We ran r2SCAN meta-GGA on ZnS (space group P63mc) (wurtzite structure, in shear on (0001) along [1-100], other stresses relaxed) and found that its true stress in shear at 35% strain is 5.00 GPa.